DFT results

In (No. 63); r²SCAN; lattice constant a: 3.582 Å; lattice constant b: 5.570 Å; lattice constant c: 5.329 Å; density: 7.173 g/cm³; mean distance to the nearest neighbour: 3.301 Å [experiment: In (face-centred tetragonal, I4/mmm): density = 7.31 g/cm³ (293 K)]